Formula	System	Theory	Remark	Result
gas-phase reaction CHCCHCO → CHCCH + CO	-	r2SCAN+rVV10//PBE0-D3(BJ)	not checked against measurements	reaction enthalpy at 298 K 223.6 kJ/mol
protolytic elimination of CH4 from AlH(CH3)2 + HCOOH to form AlH(HCOO)(CH3) in the gas phase	-	r2SCAN-D4//ωB97X-D3(BJ)	-	enthalpy of reaction at 298 K -216.5 kJ/mol
gas-phase reaction Al(CH3CH(CH2)CH3)3 → Al(CH3CH(CH2)CH3)2(CH3CHCH2) + CH3	-	CCSD(T)//PBE0-D3(BJ)	not checked against measurements	reaction enthalpy at 298 K 322.9 kJ/mol
the gas-phase reaction Zr(NHMe)4 → ZrH(NHMe)3 + HN=CH2	-	r2SCAN-D4//PBE0-D3(BJ)	not checked against measurements	reaction enthalpy at 298 K 207.1 kJ/mol
gas-phase reaction Sc(Me-amd)3 → ScH(Me-amd)2 + CH3NC(CH3)NCH2	Me-amd: N,N'-dimethylacetamidinate	optB88-vdW//PBE0-D3(BJ)	not checked against measurements	reaction enthalpy at 298 K 306.0 kJ/mol
gas-phase reaction SiCl(CH3)3 + Si(OOH)(OSiH3)3 → Si(CH3)3(OOSi(OSiH3)3) + HCl	second reactant: a molecular model of a hydroperoxide; surface modeled: silica	PW6B95-D3(BJ)//ωB97X-D3(BJ)	not checked against measurements	enthalpy of reaction at 298 K -5.7 kJ/mol
vapor-phase SiCl2 insertion into a bond of HfI4 producing Hf(SiCl2I)I3	-	CCSD(T)//ωB97X-D3(BJ)	the same calculation in ωB97M-V missed its lab check on transition metals' reaction enthalpies; the bond is only partly broken in the product	enthalpy of reaction at 298 K -59.1 kJ/mol
the gas-phase reaction MoO2Br → MoO2 + Br	-	r2SCAN-D4//PBE0-D3(BJ)	not checked against measurements	reaction enthalpy at 298 K 390.9 kJ/mol
the gas-phase reaction SiI3OCH3 → SiHI3 + HCHO	-	PBE0-D3(BJ)	not checked against measurements	reaction enthalpy at 298 K 196.9 kJ/mol; reaction entropy at 298 K and 1 bar 151 J/(mol K)
gas-phase reaction Ni(CO)4 → Ni(CO)3 + CO	-	optB88-vdW//PBE0-D3(BJ)	the same calculation in ωB97M-V missed its lab check	reaction enthalpy at 298 K 116.4 kJ/mol
the gas-phase oxidative addition W(CO)5 + NH3 → WH(NH2)(CO)5	-	r2SCAN-D4//ωB97X-D3(BJ)	the same calculation in ωB97M-V missed its lab check on transition metals' reaction enthalpies	enthalpy of reaction at 298 K 16.7 kJ/mol
gas-phase reaction As(vinyl)3 → AsH(vinyl)2 + C2H2	-	ωB97M-V//PBE0-D3(BJ)	not checked against measurements	reaction enthalpy at 298 K 158.6 kJ/mol; Gibbs free energy of reaction at 298 K and 1 bar 115 kJ/mol; Gibbs free energy of reaction at 500 K and 1 bar 84 kJ/mol; Gibbs free energy of reaction at 700 K and 1 bar 52 kJ/mol